Calculations on a neutral Bi atom on Sb's site in unpassivated clean InSb(110) surface (1.80 nm² cell) with r2SCAN+rVV10 yield an average length of the bonds to the host lattice formed by bismuth in the topmost atomic plane of 2.89 Å, an average bond distance ⟨r⟩ to the surrounding host atoms for Bi in the second atomic plane of 2.89 Å, an average Bi–host bond length for Bi in the third atomic layer of 2.90 Å, an average Bi–host bond length in the fourth layer of 2.88 Å and a mean Bi-host bond distance (Bi in the 6th atomic layer) of 2.88 Å.